Simulation summary

crystal, space group, method, result
NaPH2, No. 15, r2SCAN shifted to the HSE06 gap, refractive index at 589 nm (at 51° from c) 2.00; refractive index at 589 nm (along b) 2.00; refractive index at 589 nm (at 37° from a) 2.17
Ba3LaSb2O9, P-3m1, r2SCAN meta-GGA, permittivity at 633 nm (ε1) 4.3; permittivity at 633 nm (ε2) 0.83
C16H36Ag2N4O5, C2, HSE06 hybrid DFT, calculated least direct gap 5.56 eV; calculated band gap with spin-orbit coupling 5.36 eV
Mg5Si3, I4/mcm, r2SCAN meta-GGA, calculated band gap 0.00 eV
Na6InF12, No. 148, r2SCAN meta-GGA, distance to the next valence band of its spin 0.00 eV; distance to the valence top of the other spin 0.01 eV
SrRhGa3, P63/mmc, r2SCAN meta-GGA, "electrons per atom (filled shells, Rh 4d) 8.4; band centre from the Fermi level (filled shells, Rh 4d) -2.73 eV; electrons per atom (filled shells, Ga 4s) 1.3; band centre from the Fermi level (filled shells, Ga 4s) -6.29 eV; electrons per atom (filled shells, Ga 4p) 2.2; band centre from the Fermi level (filled shells, Ga 4p) -2.71 eV"
Y4Co3Ge8, No. 25, r2SCAN meta-GGA, permittivity at 633 nm (ε1) 5.1; permittivity at 633 nm (ε2) 14
HfZr2Co, Pnma, r2SCAN meta-GGA, states at the Fermi level 1.20 per eV per atom
CaRh6Si3As, No. 187, r2SCAN meta-GGA, interband ε2 (0.5 eV) 18; interband ε2 (0.75 eV) 43; interband ε2 (1 eV) 28; interband ε2 (1.25 eV) 22; interband ε2 (1.5 eV) 25; interband ε2 (2 eV) 24
MnPdAu, No. 8, r2SCAN meta-GGA, resistivity times mean free path along worst axis 30.7 ×10⁻¹⁶ Ω m²
CuMnTiS4, No. 74, r2SCAN meta-GGA, site moments (Cu) -0.09 μB; site moments (Mn) 3.71 μB; site moments (Ti) 0.24 μB
RbK2Cu2Cl6, No. 12, r2SCAN+U+rVV10, field gradient Vzz (Rb) -3.04 ×10²¹ V/m²; field gradient's asymmetry (Rb) 0.77; quadrupole coupling size (Rb) 9.80 MHz; highest NQR line (Rb) 5.37 MHz; field gradient Vzz (K) -0.53 ×10²¹ V/m²; field gradient's asymmetry (K) 0.51